Computed values

formula & symmetry & system & theory & calculated bandgap [eV] \\
\hline
InB₇N₈ & Amm2 & - & PBE0@PBE & 3.08 \\
Zr₂TiSiO₈ & I4̄m2 & under biaxial strain of +2% in the (001) plane, other dimensions fixed & GGA-PBE & 3.42 \\